{"compound": "YZn4Ga2", "space_group": "Cmmm, no. 65", "system": "5 GPa", "method": "PBEsol", "volume [Å³ per atom]": 15.7}
{"compound": "PbSiP2", "space_group": "P3m1, no. 156", "system": "(0001) plane strained biaxially by -4.5%, remaining dimensions unchanged", "method": "rev-vdW-DF2", "average DOS within approximately ±0.2 eV of the Fermi level [states/eV per atom]": 0.301, "mean Fermi velocity ⟨v_F⟩ [10⁵ m/s]": 3.531, "E_strained − E_unstrained [meV per atom]": 43.42, "mean in-plane normal stress in the tension-positive convention [GPa]": -5.690}
{"compound": "Ca2PdPt5Al4", "space_group": "Cmmm, no. 65", "method": "vdW-DF-cx", "formation energy [eV atom⁻¹]": -0.98}
{"compound": "GaAlNSb", "space_group": "Pmn21, no. 31", "method": "r2SCAN+D3(BJ)", "remark": "doubtful: the cell's symmetry or starting geometry may have kept it from a lower structure", "reflectance at 589 nm [%]": 50.51, "n at 589 nm": 1.716, "imaginary part of the refractive index at 589 nm": 2.548, "n at 193 nm": 1.388, "imaginary part of the refractive index at 193 nm": 1.913}